Calculated properties

r2SCAN+rVV10 gives Sb7Te (R3m) a shear modulus of elasticity of 13 GPa and a modulus of elasticity in tension of 35 GPa. DFT-r2SCAN predicts that ScTa40Sb8Se8 (C2) has a shear modulus of elasticity of 34 GPa and a modulus of elasticity in tension of 90 GPa. DFT-PBEsol predicts that Ca5 Ge3 La1 (P3m1) has a shear modulus of elasticity of 23 GPa and a modulus of elasticity in tension of 57 GPa. r2SCAN+U+rVV10 predicts that Br48 Cu7 Mo1 Na1 Tl23 (P-1) has a shear modulus of elasticity of 7 GPa and a modulus of elasticity in tension of 20 GPa.